Simulation summary

Q: What does GGA-PBEsol give for VIrGe [P-42m]?
A: The heat of formation is -0.30 eV atom⁻¹.

Q: What does r²SCAN give for tetragonal Ni2Nb5 [I4/mmm, no. 139]?
A: The theoretical density is 8.670 g/cm^3, the mean nearest-neighbour (NN) spacing is 2.699 angstrom, the lattice parameter along the a axis is 3.226 angstrom, the lattice parameter c is 21.43 angstrom and the average distance from the Ni site to its 14 nearest neighbors is 2.826 angstrom.

Q: What does GGA-PBEsol give for HfTa2Ge2 [P4/mbm] (-2% uniaxial strain along [110])?
A: The V/N is 16.7 Å³/atom.

Q: What does PET-OMat-S (machine-learned potential) give for hexagonal Pt2Ge [P63/mmc, no. 194]?
A: The V/N is 16.0 Å³/atom.